Simulation summary

Formula & Space group & Method & Remark & Result \\
\hline
CuAu-type In$_{0.5}$Ga$_{0.5}$As & - & MACE-MPA-0 (machine-learned potential) & - & ΔH$_{f}$ -0.28 eV atom⁻¹ \\
BaSnO$_{2}$Te & P4/mmm, No. 123 & r2SCAN & doubtful & density of electronic states g(E) within roughly 0.2 eV on either side of the Fermi level 0.198 states/eV per atom \\
FePtPdNi & Pmmm, No. 47 & PBE & - & lowest zone-centre optic mode frequency (negative when imaginary) 111.4 1/cm \\
molybdenum monoarsenide & I4$_{1}$md, No. 109 & SCAN & - & density of electronic states g(E) within roughly 0.2 eV on either side of the Fermi level 0.639 states/eV per atom; ⟨v$_{F}$⟩ 3.670 10⁵ m/s \\